Relaxed structures from a DFT study of a Si vacancy near the interface of Si3N4 on Si(001)

They can include metastable forms and reference structures, such as a clean host or a free molecule. Learned potentials proposed many of the starting structures, and made any amorphous part.

A periodic cell (H18N72Si162, charge +2), relaxed in HSE06:
252
Lattice="11.5491 0 0 0 11.5491 0 0.5542 0.4135 28.1478" pbc="T T T"
N 6.869 3.532 0.033
Si 6.559 8.948 0.042
N 11.413 5.014 0.111
N 6.546 10.635 0.123
H 0.088 5.99 0.259
N 4.046 3.945 0.468
N 4.154 0.226 0.58
Si 9.71 0.451 0.807
Si 9.929 4.549 0.985
Si 9.718 8.469 0.966
Si 2.492 3.464 1.147
Si 5.647 3.8 1.213
Si 2.548 11.521 1.242
Si 2.821 7.721 1.341
Si 5.641 11.41 1.417
Si 5.213 7.829 1.555
Si 9.967 2.363 2.218
Si 2.129 5.656 2.339
Si 9.774 6.388 2.371
Si 5.89 5.803 2.506
Si 9.634 10.2 2.485
Si 5.993 1.915 2.575
Si 2.168 9.635 2.581
Si 2.27 1.806 2.706
Si 5.718 9.672 2.934
Si 8.039 2.155 3.72
Si 0.189 6.047 3.691
Si 0.201 2.144 3.786
Si 7.878 6.043 3.763
Si 0.101 9.872 3.767
Si 3.968 5.764 3.878
Si 7.829 9.837 3.953
Si 4.149 1.925 4.053
Si 3.841 9.728 4.223
Si 0.181 4.107 5.103
Si 7.932 4.075 5.107
Si 0.17 7.91 5.135
Si 0.165 0.217 5.184
Si 7.896 0.263 5.216
Si 7.856 7.871 5.236
Si 4.048 3.922 5.293
Si 3.95 7.686 5.307
Si 4.006 0.116 5.49
Si 2.064 4.024 6.55
Si 6.022 4.024 6.546
Si 9.828 4.059 6.509
Si 9.812 7.83 6.546
Si 9.81 0.17 6.589
Si 2.023 7.83 6.602
Si 5.93 7.823 6.585
Si 2.011 0.194 6.677
Si 6.017 0.177 6.672
Si 9.811 2.149 7.892
Si 5.967 5.918 7.947
Si 9.806 9.746 7.92
Si 2.038 2.147 7.968
Si 5.978 2.14 7.96
Si 2.056 5.918 7.952
Si 9.813 5.931 7.956
Si 5.973 9.741 7.951
Si 2.067 9.754 7.953
Si 4.009 2.142 9.27
Si 7.912 2.147 9.289
Si 11.682 2.147 9.321
Si 4.012 5.938 9.274
Si 7.867 5.93 9.321
Si 11.729 5.91 9.349
Si 7.889 9.717 9.306
Si 11.71 9.721 9.318
Si 4.02 9.759 9.277
Si 7.911 0.168 10.543
Si 4.018 0.169 10.559
Si 11.694 0.16 10.564
Si 4.001 4.048 10.667
Si 7.857 4.036 10.721
Si 4.019 7.834 10.674
Si 7.865 7.817 10.729
Si 11.738 7.814 10.738
Si 11.729 4.028 10.75
Si 5.979 0.193 11.848
Si 2.073 0.178 11.876
Si 9.797 11.664 11.925
Si 2.14 4.035 12.108
Si 5.883 4.029 12.068
Si 9.789 4.07 12.068
Si 2.144 7.831 12.112
Si 5.903 7.822 12.091
Si 9.799 7.761 12.079
Si 9.787 2.053 13.222
Si 2.17 2.011 13.33
Si 5.842 2.019 13.311
Si 9.805 9.746 13.298
Si 2.119 9.884 13.302
Si 5.957 9.889 13.251
Si 5.89 5.898 13.533
Si 2.128 5.919 13.567
Si 9.799 5.908 13.58
Si 7.838 2.041 14.498
Si 11.722 2.074 14.525
Si 4.061 10.376 14.548
Si 7.871 9.684 14.616
Si 11.728 9.73 14.645
Si 4.005 1.631 14.805
Si 7.81 5.836 14.909
Si 4.02 5.945 15.02
Si 11.762 5.925 14.967
Si 7.987 11.688 15.799
Si 11.569 11.726 15.838
Si 4.11 8.419 15.902
Si 7.867 3.731 16.076
Si 11.722 3.796 16.083
Si 7.802 7.862 16.132
Si 11.827 7.98 16.227
Si 3.992 3.492 16.583
H 9.63 9.832 17.124
Si 9.736 0.695 17.315
Si 9.806 3.167 17.284
Si 9.75 8.342 17.318
Si 2.337 8.684 17.349
Si 5.913 8.518 17.392
Si 1.616 11.772 17.492
Si 6.561 11.655 17.573
Si 6.205 3.174 17.657
Si 1.776 3.283 17.736
N 6.1 10.143 18.14
N 2.046 10.294 18.209
N 6.417 1.501 18.513
N 1.478 1.609 18.497
N 2.776 7.446 18.494
N 5.617 7.441 18.705
N 9.811 3.989 18.873
N 6.66 4.293 18.939
N 1.342 4.499 18.939
H 11.606 7.223 18.872
H 6.449 7.004 19.081
H 6.002 10.055 19.151
N 4.024 5.096 19.401
Si 4.173 6.833 19.381
Si 1.382 7.348 19.514
N 11.146 9.898 19.461
Si 9.939 11.155 19.466
Si 9.818 8.727 19.635
Si 8.236 4.064 19.687
Si 11.333 4.246 19.771
Si 1.249 10.163 19.832
Si 0.741 1.364 20.14
Si 5.367 4.286 20.17
N 8.77 10.091 20.152
N 10.642 0.871 20.303
Si 6.459 1.695 20.293
Si 2.487 4.893 20.251
N 1.702 8.741 20.513
H 10.024 1.623 20.594
N 7.849 2.635 20.649
N 5.109 2.682 20.681
N 0.506 2.937 20.683
N 1.77 6.342 20.784
N 1.598 11.542 20.833
H 3.997 10.246 20.913
N 9.281 7.766 20.981
N 8.403 5.064 21.086
N 4.182 7.168 21.163
N 10.96 5.084 21.265
H 6.039 8.484 21.37
N 6.01 0.566 21.535
Si 2.605 7.721 21.527
N 5.784 5.084 21.639
H 6.562 5.727 21.602
Si 8.343 9.218 21.615
Si 9.605 6.167 21.696
N 6.612 9.255 21.706
N 3.106 4.373 21.793
N 3.999 10.416 21.915
Si 8.321 3.616 22.02
Si 11.259 3.521 22.072
Si 4.887 1.799 22.174
Si 4.301 5.69 22.208
Si 5.707 10.584 22.33
Si 2.665 11.484 22.272
N 3.174 1.587 22.362
N 9.799 2.797 22.39
H 11.6 8.794 22.541
Si 2.514 3.121 22.842
H 11.024 11.57 22.818
N 11.308 7.959 23.034
N 2.414 8.088 23.104
N 0.835 3.061 23.225
N 8.976 9.544 23.228
N 9.291 6.427 23.419
N 8.008 3.82 23.717
N 5.447 2.035 23.82
Si 9.826 8.091 23.837
N 2.095 10.847 23.816
N 10.892 11.53 23.825
N 8.23 0.954 23.866
Si 9.118 2.42 23.918
N 4.236 5.947 23.905
Si 1.11 7.429 23.93
N 6.06 10.828 24.026
N 1.377 5.79 24.091
Si 9.231 11.086 24.194
H 4.427 7.917 24.277
Si 2.669 9.253 24.321
N 3.098 3.534 24.372
Si 6.597 0.887 24.463
Si 8.403 5.335 24.497
H 0.629 5.281 24.558
N 4.303 8.837 24.688
Si 2.844 5.207 24.753
Si 0.798 11.552 24.79
Si 12.001 2.757 24.852
N 7.051 6.302 24.893
Si 5.503 5.642 25.025
N 10.295 2.53 25.074
Si 4.473 2.795 25.081
N 1.399 8.445 25.31
Si 5.563 9.769 25.311
N 1.305 1.493 25.536
N 10.1 8.411 25.55
N 5.238 4.144 25.791
N 11.96 4.099 25.906
N 8.801 10.838 25.858
N 9.129 4.898 26.02
N 6.579 1.015 26.199
N 11.893 10.721 26.155
N 3.932 1.727 26.316
Si 10.32 3.737 26.262
N 6.982 8.84 26.287
Si 11.663 9.047 26.262
Si 8.819 9.229 26.36
N 2.822 5.342 26.489
Si 6.773 7.076 26.453
N 4.75 10.578 26.536
N 5.196 6.521 26.562
Si 5.042 0.631 27.012
Si 2.316 1.717 26.95
H 4.042 10.039 27.014
Si 8.001 11.938 27.044
Si 4.447 5.065 27.075
Si 1.429 4.575 27.17
H 10.266 3.246 27.639
Si 8.588 5.087 27.69
N 7.791 6.585 27.699
Si 11.999 11.077 27.835
N 9.038 1.321 27.908
N 2.075 3.184 27.94
N 11.602 9.25 28.024
N 2.036 11.887 28.002
H 7.764 2.98 28.127
H 8.384 7.317 28.079
H 2.997 8.321 28.059
N 8.842 9.001 28.064

A periodic cell (H18N72Si162, charge +1, net moment 1 μB), relaxed in HSE06:
252
Lattice="11.5491 0 0 0 11.5491 0 0.5542 0.4135 28.1478" pbc="T T T"
N 6.87 3.539 0.027
Si 6.561 8.952 0.044
N 11.413 5.023 0.107
N 6.551 10.637 0.128
H 0.091 5.998 0.252
N 4.044 3.951 0.46
N 4.156 0.23 0.582
Si 9.713 0.455 0.797
Si 9.93 4.563 0.985
Si 9.72 8.471 0.962
Si 2.493 3.471 1.141
Si 5.645 3.807 1.205
Si 2.549 11.526 1.243
Si 2.827 7.734 1.34
Si 5.644 11.417 1.416
Si 5.217 7.841 1.559
Si 9.972 2.373 2.206
Si 2.136 5.668 2.333
Si 9.781 6.4 2.37
Si 5.892 5.812 2.5
Si 9.639 10.208 2.477
Si 5.996 1.926 2.566
Si 2.176 9.645 2.584
Si 2.277 1.817 2.701
Si 5.723 9.685 2.937
Si 8.042 2.172 3.705
Si 0.2 6.065 3.684
Si 0.209 2.164 3.772
Si 7.881 6.057 3.755
Si 0.107 9.89 3.762
Si 3.975 5.778 3.875
Si 7.837 9.855 3.949
Si 4.157 1.941 4.048
Si 3.849 9.744 4.227
Si 0.195 4.124 5.091
Si 7.94 4.09 5.095
Si 0.182 7.927 5.127
Si 0.177 0.242 5.171
Si 7.904 0.288 5.203
Si 7.864 7.885 5.226
Si 4.06 3.939 5.29
Si 3.961 7.7 5.307
Si 4.016 0.137 5.488
Si 2.074 4.043 6.544
Si 6.037 4.045 6.54
Si 9.84 4.08 6.488
Si 9.823 7.847 6.53
Si 9.822 0.21 6.568
Si 2.033 7.848 6.599
Si 5.945 7.842 6.582
Si 2.019 0.218 6.669
Si 6.03 0.203 6.666
Si 9.828 2.185 7.885
Si 2.068 5.935 7.948
Si 5.991 5.938 7.946
Si 9.829 5.945 7.937
Si 2.076 9.777 7.942
Si 5.99 9.767 7.94
Si 9.82 9.782 7.873
Si 2.051 2.169 7.965
Si 5.997 2.165 7.959
Si 4.025 2.167 9.265
Si 7.933 2.187 9.288
Si 11.696 2.182 9.32
Si 0.185 5.927 9.338
Si 7.901 5.948 9.316
Si 4.031 5.961 9.263
Si 4.034 9.788 9.26
Si 7.926 9.757 9.269
Si 11.703 9.757 9.284
Si 7.944 0.198 10.519
Si 11.696 0.184 10.544
Si 4.033 0.194 10.551
Si 4.037 7.863 10.65
Si 4.021 4.075 10.661
Si 7.881 4.067 10.74
Si 7.928 7.862 10.683
Si 11.723 7.851 10.691
Si 11.753 4.058 10.763
Si 6.015 0.227 11.814
Si 2.072 0.215 11.85
Si 9.815 11.679 11.926
Si 2.119 7.891 12.035
Si 5.973 7.884 12.005
Si 2.174 4.083 12.118
Si 5.893 4.071 12.077
Si 9.818 4.067 12.095
Si 9.823 7.782 12.094
Si 6.002 9.912 13.205
Si 2.166 2.044 13.311
Si 5.869 2.04 13.294
Si 9.823 2.044 13.259
Si 9.857 9.772 13.317
Si 2.126 9.908 13.26
Si 2.109 6.027 13.516
Si 5.938 6.007 13.467
Si 9.821 5.908 13.601
Si 4.09 10.507 14.43
Si 7.85 2.007 14.508
Si 11.754 2.04 14.575
Si 7.899 9.684 14.604
Si 4.024 1.44 14.681
Si 11.783 9.815 14.673
Si 4.041 6.537 14.764
Si 7.804 5.807 14.912
Si 11.791 5.96 14.996
Si 8.053 11.661 15.831
Si 4.148 8.68 15.886
Si 11.83 11.751 15.996
Si 7.78 3.673 16.102
Si 11.707 3.803 16.092
Si 7.845 7.838 16.104
Si 0.336 8.04 16.228
Si 3.793 2.143 16.985
H 9.619 9.832 17.122
Si 9.854 0.683 17.303
Si 9.77 3.154 17.284
Si 9.786 8.345 17.3
Si 5.961 8.463 17.372
Si 2.397 8.77 17.39
Si 2.096 0.378 17.573
Si 6.177 2.89 17.728
Si 6.719 11.513 17.677
Si 1.661 3.146 17.81
N 6.227 10.009 18.224
N 2.176 10.322 18.293
N 2.796 7.448 18.469
N 6.614 1.332 18.646
N 1.301 1.57 18.615
N 5.622 7.286 18.593
H 6.363 6.602 18.699
H 11.619 7.209 18.836
N 9.768 3.956 18.888
N 6.609 4.149 18.927
N 1.304 4.451 18.956
H 6.241 9.879 19.235
Si 4.169 6.774 19.339
N 3.995 5.037 19.39
N 11.151 9.908 19.45
Si 1.391 7.347 19.481
Si 9.935 11.16 19.481
Si 9.832 8.727 19.618
Si 8.198 4.013 19.708
Si 11.293 4.215 19.789
Si 1.267 10.171 19.81
N 8.757 10.07 20.126
Si 0.633 1.327 20.208
Si 5.319 4.199 20.156
Si 2.458 4.864 20.237
Si 6.501 1.627 20.375
N 10.552 0.805 20.473
N 1.683 8.728 20.503
N 5.096 2.591 20.675
N 7.833 2.63 20.738
N 0.428 2.916 20.725
H 9.929 1.55 20.769
N 1.768 6.331 20.752
H 3.993 10.234 20.919
N 1.553 11.522 20.88
N 9.287 7.768 20.974
N 8.367 5.068 21.081
N 4.183 7.137 21.131
N 10.935 5.093 21.27
H 6.044 8.452 21.367
H 6.531 5.664 21.539
Si 2.603 7.708 21.497
N 6.023 0.527 21.61
N 5.757 5.017 21.615
Si 8.343 9.21 21.596
Si 9.582 6.169 21.68
N 6.607 9.231 21.707
N 3.079 4.348 21.786
N 3.986 10.401 21.924
Si 11.234 3.545 22.102
Si 8.287 3.65 22.063
Si 4.864 1.755 22.193
Si 4.289 5.663 22.18
Si 2.638 11.464 22.274
N 3.155 1.563 22.39
N 9.771 2.853 22.45
Si 5.693 10.544 22.356
H 11.597 8.763 22.489
Si 2.494 3.103 22.846
H 11.014 11.579 22.818
N 11.305 7.958 23.029
N 2.417 8.072 23.086
N 0.816 3.062 23.246
N 8.971 9.55 23.217
N 9.273 6.433 23.412
N 5.433 2.019 23.832
N 7.963 3.837 23.761
Si 9.82 8.096 23.822
N 2.091 10.83 23.83
N 10.888 11.538 23.827
N 8.219 0.958 23.878
N 4.237 5.933 23.885
Si 1.107 7.419 23.91
Si 9.086 2.437 23.954
N 6.055 10.803 24.049
N 1.373 5.78 24.082
Si 9.227 11.09 24.188
H 4.424 7.906 24.279
Si 2.662 9.236 24.311
N 3.092 3.527 24.37
Si 6.584 0.87 24.465
Si 8.396 5.355 24.507
H 0.627 5.273 24.552
Si 2.842 5.199 24.738
N 4.295 8.823 24.696
Si 0.795 11.544 24.789
Si 11.976 2.747 24.865
N 7.042 6.317 24.902
Si 5.498 5.643 25.015
N 10.27 2.527 25.108
Si 4.467 2.792 25.081
N 1.394 8.426 25.3
Si 5.549 9.756 25.329
N 1.292 1.488 25.544
N 10.093 8.409 25.542
N 5.233 4.145 25.787
N 11.95 4.096 25.912
N 8.799 10.837 25.857
N 9.134 4.927 26.029
N 6.571 1.006 26.203
N 11.894 10.71 26.153
N 3.925 1.726 26.321
Si 10.311 3.751 26.274
N 6.974 8.841 26.299
Si 11.662 9.036 26.252
Si 8.817 9.228 26.355
N 2.816 5.34 26.478
Si 6.759 7.078 26.459
N 5.181 6.524 26.556
N 4.739 10.57 26.552
Si 5.035 0.628 27.014
Si 2.309 1.717 26.951
H 4.018 10.043 27.024
Si 7.999 11.937 27.042
Si 4.439 5.066 27.066
Si 1.426 4.578 27.165
H 10.25 3.271 27.655
Si 8.586 5.102 27.696
N 7.772 6.59 27.712
Si 11.999 11.07 27.83
N 9.036 1.325 27.904
N 2.071 3.188 27.939
N 11.605 9.242 28.019
N 2.034 11.887 28.005
H 7.765 2.987 28.121
H 8.367 7.325 28.082
H 3.004 8.339 28.059
N 8.843 8.999 28.061

A periodic cell (H18N72Si162), relaxed in HSE06:
252
Lattice="11.5491 0 0 0 11.5491 0 0.5542 0.4135 28.1478" pbc="T T T"
N 6.864 3.549 0.025
Si 6.555 8.96 0.04
N 11.407 5.03 0.103
N 6.545 10.646 0.123
H 0.091 6.002 0.258
N 4.039 3.958 0.457
N 4.15 0.239 0.578
Si 9.706 0.463 0.796
Si 9.924 4.572 0.984
Si 9.715 8.479 0.959
Si 2.487 3.48 1.14
Si 5.64 3.817 1.204
Si 2.543 11.536 1.241
Si 2.823 7.744 1.342
Si 5.639 11.426 1.413
Si 5.213 7.85 1.559
Si 9.966 2.381 2.207
Si 2.132 5.677 2.336
Si 9.776 6.408 2.37
Si 5.888 5.82 2.501
Si 9.635 10.215 2.476
Si 5.99 1.935 2.565
Si 2.172 9.656 2.585
Si 2.272 1.827 2.7
Si 5.72 9.695 2.935
Si 8.037 2.181 3.708
Si 0.195 6.074 3.687
Si 0.204 2.173 3.773
Si 7.877 6.066 3.758
Si 0.102 9.899 3.764
Si 3.971 5.788 3.878
Si 4.151 1.951 4.049
Si 7.833 9.864 3.95
Si 3.846 9.754 4.227
Si 0.191 4.132 5.095
Si 7.936 4.098 5.1
Si 0.177 7.936 5.131
Si 0.172 0.252 5.175
Si 7.9 0.297 5.207
Si 7.86 7.895 5.229
Si 4.056 3.947 5.294
Si 3.958 7.711 5.311
Si 4.013 0.147 5.489
Si 2.07 4.052 6.55
Si 6.033 4.053 6.547
Si 9.837 4.089 6.495
Si 9.819 7.856 6.536
Si 9.818 0.22 6.574
Si 2.029 7.857 6.604
Si 5.942 7.851 6.588
Si 2.015 0.228 6.672
Si 6.026 0.212 6.67
Si 9.824 2.193 7.895
Si 9.825 5.954 7.944
Si 2.073 9.788 7.947
Si 5.987 9.777 7.946
Si 9.817 9.792 7.88
Si 2.048 2.177 7.972
Si 5.992 2.173 7.966
Si 2.067 5.944 7.955
Si 5.986 5.947 7.953
Si 4.021 2.179 9.275
Si 7.928 2.197 9.299
Si 11.694 2.192 9.33
Si 11.732 5.938 9.345
Si 4.027 5.97 9.275
Si 7.898 5.958 9.323
Si 4.03 9.796 9.266
Si 7.923 9.762 9.276
Si 11.7 9.762 9.291
Si 7.937 0.204 10.528
Si 4.029 0.202 10.557
Si 11.696 0.191 10.552
Si 4.018 4.083 10.675
Si 4.034 7.877 10.66
Si 7.914 7.871 10.693
Si 11.733 7.86 10.703
Si 7.871 4.079 10.752
Si 11.759 4.069 10.773
Si 6.008 0.23 11.827
Si 2.07 0.217 11.863
Si 9.811 11.687 11.933
Si 5.965 7.872 12.024
Si 2.174 4.115 12.138
Si 5.889 4.106 12.097
Si 9.817 4.085 12.095
Si 9.821 7.79 12.089
Si 2.122 7.876 12.057
Si 5.982 9.909 13.212
Si 2.169 2.058 13.309
Si 5.862 2.057 13.29
Si 9.822 2.059 13.259
Si 9.852 9.776 13.322
Si 2.136 9.904 13.267
Si 5.839 6.029 13.512
Si 9.819 5.923 13.604
Si 2.206 6.044 13.564
Si 7.845 2.022 14.504
Si 4.085 10.479 14.476
Si 11.757 2.05 14.574
Si 7.889 9.687 14.602
Si 4.024 1.437 14.678
Si 11.784 9.817 14.674
Si 7.774 5.825 14.874
Si 11.817 5.971 14.963
Si 4.046 6.223 15.074
Si 4.128 8.569 15.838
Si 8.048 11.672 15.819
Si 11.831 11.757 15.992
Si 7.77 3.701 16.087
Si 11.707 3.825 16.082
Si 7.823 7.837 16.102
Si 0.338 8.036 16.227
Si 3.786 2.177 16.967
H 9.614 9.833 17.123
Si 9.849 0.697 17.289
Si 9.763 3.171 17.266
Si 9.777 8.343 17.283
Si 5.923 8.471 17.351
Si 2.415 8.774 17.375
Si 2.106 0.388 17.564
Si 6.165 2.916 17.708
Si 6.695 11.535 17.651
Si 1.659 3.159 17.798
N 6.202 10.031 18.19
N 2.18 10.328 18.289
N 2.795 7.465 18.483
N 6.598 1.348 18.634
N 1.302 1.579 18.608
N 5.624 7.333 18.628
H 6.387 6.68 18.761
H 11.611 7.221 18.839
N 9.763 3.965 18.882
N 6.604 4.161 18.925
N 1.299 4.46 18.956
H 6.194 9.904 19.2
Si 4.168 6.789 19.334
N 3.992 5.053 19.398
N 11.148 9.916 19.442
Si 1.386 7.362 19.477
Si 9.931 11.168 19.462
Si 9.829 8.732 19.6
Si 8.193 4.021 19.697
Si 11.288 4.223 19.78
Si 1.265 10.178 19.796
N 8.753 10.076 20.115
Si 0.627 1.334 20.194
Si 5.317 4.212 20.15
Si 2.452 4.878 20.231
Si 6.492 1.638 20.359
N 10.547 0.808 20.465
N 1.67 8.741 20.51
H 9.921 1.559 20.738
N 5.091 2.605 20.674
N 7.827 2.636 20.731
N 0.418 2.92 20.72
N 1.757 6.342 20.753
H 3.98 10.223 20.921
N 1.547 11.53 20.874
N 9.286 7.777 20.97
N 8.36 5.076 21.075
N 4.175 7.145 21.137
N 10.928 5.1 21.266
H 6.047 8.484 21.32
H 6.521 5.677 21.54
Si 2.595 7.715 21.494
N 6.016 0.539 21.603
N 5.752 5.024 21.617
Si 8.342 9.221 21.582
Si 9.575 6.177 21.671
N 6.607 9.237 21.714
N 3.068 4.359 21.785
N 3.981 10.409 21.922
Si 11.226 3.551 22.093
Si 8.278 3.657 22.053
Si 4.859 1.766 22.185
Si 4.281 5.672 22.174
Si 5.69 10.555 22.347
Si 2.631 11.473 22.263
N 3.149 1.572 22.389
N 9.763 2.862 22.447
H 11.591 8.754 22.461
Si 2.486 3.112 22.839
H 11.008 11.592 22.813
N 11.3 7.968 23.029
N 2.411 8.079 23.085
N 0.808 3.071 23.242
N 8.966 9.562 23.211
N 9.265 6.443 23.406
N 5.427 2.029 23.828
N 7.956 3.846 23.756
Si 9.812 8.107 23.813
N 2.084 10.841 23.826
N 10.881 11.55 23.823
N 8.213 0.968 23.876
Si 9.078 2.448 23.947
N 4.229 5.941 23.883
Si 1.102 7.43 23.908
N 6.049 10.813 24.043
N 1.365 5.79 24.084
Si 9.221 11.099 24.181
H 4.419 7.918 24.271
Si 2.656 9.246 24.304
N 3.083 3.534 24.367
Si 6.577 0.88 24.459
H 0.617 5.283 24.549
Si 8.389 5.364 24.499
Si 2.835 5.207 24.734
N 4.287 8.831 24.695
Si 0.789 11.553 24.783
Si 11.969 2.756 24.859
N 7.035 6.324 24.899
Si 5.49 5.65 25.01
N 10.262 2.536 25.104
Si 4.459 2.8 25.075
N 1.388 8.437 25.299
Si 5.543 9.766 25.322
N 1.285 1.497 25.541
N 10.087 8.418 25.537
N 5.226 4.152 25.784
N 11.943 4.102 25.911
N 8.792 10.845 25.852
N 9.127 4.936 26.023
N 11.886 10.72 26.148
N 6.565 1.015 26.199
Si 11.655 9.046 26.247
N 3.919 1.734 26.317
Si 10.303 3.759 26.269
N 6.968 8.849 26.295
Si 8.81 9.236 26.35
N 2.81 5.347 26.475
Si 6.752 7.086 26.455
N 4.734 10.579 26.547
N 5.175 6.53 26.554
Si 2.303 1.726 26.947
Si 5.03 0.637 27.01
H 4.013 10.052 27.018
Si 7.993 11.945 27.037
Si 4.433 5.073 27.062
Si 1.42 4.586 27.162
H 10.237 3.279 27.65
Si 8.581 5.111 27.692
N 7.767 6.599 27.706
Si 11.992 11.08 27.825
N 9.03 1.331 27.901
N 2.066 3.195 27.936
N 11.597 9.252 28.014
N 2.028 11.895 28.002
H 7.759 2.997 28.118
H 8.36 7.334 28.078
H 2.999 8.347 28.06
N 8.837 9.008 28.056
